DFT results

[r2SCAN+rVV10] BeGa₂SnP₄ (space group I-4, #82): ΔH_f = -0.41 eV atom⁻¹
[HSE06+D3] Zn₄Ga₇O₄N₇HF (space group Pm, #6): ΔH_f = -1.05 eV atom⁻¹
[r²SCAN] AgGaSiS₄ (space group I-4, #82): ΔH_f = -0.68 eV atom⁻¹
[r2SCAN+rVV10] Na₂Sn₃B₃N₃Se₄ (space group P321, #150): ΔH_f = -0.92 eV atom⁻¹
[r2SCAN+rVV10] MgCd₂BeS₄ (space group I-4, #82): ΔH_f = -1.09 eV atom⁻¹
[r²SCAN] Ta₂Ni₄Ir₃Al₆ (space group R3m, #160): ΔH_f = -0.68 eV atom⁻¹
[r²SCAN] Sn₇Nb₄O₂₄ (space group C2/m, #12): ΔH_f = -2.23 eV atom⁻¹
[r²SCAN] Ag₂Hg₂SiTeS₄ (space group P2₁, #4): ΔH_f = -0.35 eV atom⁻¹
[r2SCAN+U] Cs₁₅KLi₁₆Co₇O₂₈(CO₄) (space group P1, #1): ΔH_f = -1.63 eV atom⁻¹
[r²SCAN] MgPd₂Ga (space group Fm-3m, #225): ΔH_f = -0.71 eV atom⁻¹
[r2SCAN+rVV10] LaMgAgAs₂ (space group P3m1, #156): ΔH_f = -1.02 eV atom⁻¹
[r²SCAN] Na₂HgGeO₄ (space group Pmn2₁, #31): ΔH_f = -1.53 eV atom⁻¹
[r2SCAN+rVV10] ScZr₅Ru₈Bi₂ (space group P4/mmm, #123): ΔH_f = -0.48 eV atom⁻¹
[r²SCAN] NaCa₃Dy₂Ru₆Si₆ (space group P4mm, #99): ΔH_f = -0.76 eV atom⁻¹
[r2SCAN+U] ScMo2O6 (space group P21): ΔH_f = -2.53 eV atom⁻¹
[r²SCAN] RbNaCaLu₄O₈ (space group P2₁/m, #11): ΔH_f = -3.29 eV atom⁻¹
[r²SCAN] ScW₂Mo (space group P4/nmm, #129): ΔH_f = 0.07 eV atom⁻¹
[r2SCAN+U] CdNi4O5 (space group P4/nmm): ΔH_f = -1.19 eV atom⁻¹
[r2SCAN+rVV10] chalcopyrite LiInTe₂: ΔH_f = -0.75 eV atom⁻¹
[r²SCAN] TaRu₂Al₂ (space group I4/mmm, #139): ΔH_f = -0.63 eV atom⁻¹
[optB88-vdW] Bi₂Te₃ (space group P-3c1, #165): ΔH_f = -0.21 eV atom⁻¹ [experimental value: Bi2Te3 (R-3m): formation enthalpy = -77.4 kJ/mol (298 K)]
[r²SCAN] Pd3Cu21Ag2Au10 (space group P4/mmm): ΔH_f = -0.06 eV atom⁻¹
[r²SCAN] MnThGeO₆ (space group P312, #149): ΔH_f = -2.68 eV atom⁻¹
[HSE06+D3] Ag₂MnTeO₆ (space group P-31c, #163): ΔH_f = -0.94 eV atom⁻¹
[r²SCAN] Tl2In3Re5O20 (space group C2/m): ΔH_f = -1.59 eV atom⁻¹
[HSE] double perovskite Ba₂InNbO₆: ΔH_f = -2.70 eV atom⁻¹
[r²SCAN] TiMoAl₂Si₂ (space group C2, #5): ΔH_f = -0.41 eV atom⁻¹
[r2SCAN+rVV10] Ba4LaAsS4 (space group I4/m): ΔH_f = -2.27 eV atom⁻¹
[r²SCAN] Cd₂GeSiP₄ (space group I-4, #82): ΔH_f = -0.23 eV atom⁻¹
[r²SCAN] RbCaAu₂As₂ (space group P6₃/mmc, #194): ΔH_f = -0.74 eV atom⁻¹
[r²SCAN] Na₂Ba₃HgAs₂S₂ (space group P-3m1, #164): ΔH_f = -1.40 eV atom⁻¹
[r²SCAN] TaBO₄ (space group I4₁/a, #88): ΔH_f = -2.72 eV atom⁻¹